{"formula": "ScBCO", "case": "sheet", "xc": "DFT (PBE)", "remark": "doubtful", "electron affinity [eV]": 4.36}
{"formula": "HfPtS2Se2", "case": "sheet, +1.6% biaxial strain in its plane", "xc": "DFT-LDA", "remark": "doubtful", "electron affinity [eV]": 5.46}
{"formula": "GeSb₂Te₄", "case": "sheet, +2% uniaxial strain along the shortest lattice vector", "xc": "RPBE", "electron affinity [eV]": 3.91}
{"formula": "TlI", "case": "sheet, +3% in-plane biaxial strain", "xc": "r2SCAN meta-GGA", "electron affinity [eV]": 2.41}
{"formula": "Sb₂Se₂Te", "case": "sheet, -1.5% in-plane biaxial strain", "xc": "DFT (PBE)", "remark": "doubtful", "electron affinity [eV]": 4.60}
{"formula": "ScSbSeTe2", "case": "sheet", "xc": "DFT (PBEsol)", "remark": "doubtful", "electron affinity [eV]": 4.02}
{"formula": "Sb₂Te₃", "case": "sheet, -0.5% in-plane biaxial strain", "xc": "HSE06@PBE", "electron affinity [eV]": 3.81}
{"formula": "HfPt₂SSe₅", "case": "sheet", "xc": "PW91", "remark": "doubtful", "electron affinity [eV]": 4.78}